First-principles data

Formula & Space group & Case & Method & Volume per atom [A^3/atom] \\
\hline
HfMoSn2S8 & C2/m & at 0.5 GPa & r2SCAN+SOC & 22.8 \\